DFT results

transition-state theory on r2SCAN+rVV10 gives the reaction O-H* + Ru(C6H6)(chd) → O-Ru(C6H6)(chd·H)* (Ru(C6H6)(chd) = (benzene)(1,3-cyclohexadiene)ruthenium) at a full inhibitor layer of (dimethylamino)trimethylsilane (bound by SiMe3(NMe2) + H* → SiC3H9* + C2H7N; 2.8 per nm²) on amorphous SiO2 with 4.1×10¹⁴ OH/cm² (10 Pa gas pressure, 1.45 nm² cell) (remark: not checked against measurements; a spectator ligand has slipped on or left its metal; one patch of a glass that a learned potential made; the slab has a lower form; with estimated vibrations) an activation energy of the reaction from the adsorbed state, from the local Arrhenius slope at 250 °C of 3.43 eV, a log10 of the forward prefactor in s⁻¹ at 250 °C, with the adsorbed state as the initial state of 12.5, a log10 of the surface reaction rate constant relative to the adsorbed state, k in s⁻¹, T = 250 °C of -20.5, a log10 kr (reverse reaction, kr in s⁻¹) at 250 °C of 9.6 and a lg(rf / s⁻¹) per site, reverse reaction excluded, T = 250 °C of -29.2.
LDA predicts that monoclinic ZrO2, space group P21/c, with Ti substituted on 6.25% of the cation sublattice (coherent with the (001) plane of the polar phase at 0% biaxial strain, in its own most stable orientation, one SQS supercell (Zr30Ti2O64)) (remark: not checked against measurements) has a smallest pseudocubic lattice constant of 4.995 Å, a pseudocubic lattice parameter bpc, with apc ≤ bpc ≤ cpc of 5.201 Å and a pseudocubic long-axis length of 5.215 Å.
r2SCAN+rVV10//rev-vdW-DF2 gives the reaction Pt(CH3)3(Cp)* + H* → Pt(CH3)2(Cp)* + CH4* on Si-terminated PtSi(011) (axes b < a < c) (remark: this method puts whole depositions too far uphill) a ΔrE for separately adsorbed species of -1.98 eV.
DD-PBE0 predicts that F on O's site in amorphous In-Ga oxide (In:Ga = 1:5) (at an O site originally bonded to Ga at 1.83 Å, Ga at 1.85 Å, In at 2.13 Å) (remark: a learned potential made the glass; not checked against measurements; one site in one model) has a V_O filling energy per ½F2 (charge 0 vacant, +1 occupied, εF at the CBM, negative if energy is released) of -3.39 eV and a V_O filling energy per ½F2 (charge +2 vacant, +1 occupied, εF at the CBM, negative if energy is released) of -6.50 eV.